DFT results

| compound | symmetry | method | ε_∞ (r2SCAN) |
|---|---|---|---|
| Sr2BN2(N3) | C2/m, monoclinic | r2SCAN | 3.18 |
| MgP2 | P21/c, monoclinic | r2SCAN | 7.42 |
| K4SnSb2F14 | P-1, triclinic | r2SCAN | 2.24 |
| Li3AuC4 | C2/m, monoclinic | r2SCAN | 3.93 |
| Cd5S4Cl2 | Cm, monoclinic | r2SCAN | 4.62 |
| KLiMgTe2 | I-4m2 | r2SCAN | 4.48 |
| CsAg2TaS4 | I-42m, tetragonal | r2SCAN | 6.21 |
| Sr2GeP4 | Fdd2, orthorhombic | r2SCAN | 20.57 |